HISS + one-dimensional multiphonon theory with HSE06 coupling predicts that the cadmium-vacancy pair (CdGa–VN) in wurtzite gallium mononitride (spin-polarized, total moment 0 μB at charge state +2 and 1 μB at charge state +1) (remark: one charge is never the lowest (negative U); from an extrapolated curve; other routes probably dominate; such values missed their lab check badly, and real capture can be far faster) has a direct multiphonon capture cross-section at 300 K (electron capture at charge +2) of 4.2e-23 cm².
HISS + one-dimensional multiphonon theory with HSE06 coupling gives Au on Si's site next to C on Si's site in diamond cubic Si [Fd-3m] (net spin 0 μB at charge +1 and 1 μB at charge 0) (remark: such values missed their lab check badly, and real capture can be far faster) a direct multiphonon capture cross-section at 300 K (hole capture at charge 0) of 5.5e-16 cm².